Compound; Case; Theory; Remark; Impurity-induced excess boundary resistance (resistance × area) [fΩ m²]; Specific resistance [fΩ m²]; ⟨R⟩ for electrons impinging from the (1 -4 1) grain [%]; ⟨R⟩ for electrons impinging from the (-11 -4 5) grain [%]; Landauer–Büttiker conductance per unit area [×10¹⁵ S/m²]
O at the asymmetric 35.4° grain boundary (1 -4 1)/(-11 -4 5) (Σ27) in bcc Mo; lowest arrangement found, 3.17 solute atoms per nm²; PBEsol + Landauer transport; "the same calculation in r2SCAN missed its lab check on pure metals' clean boundaries; the solute changed the boundary's structure"; 0.111; 1.02; 56.5; 55.9; 0.5516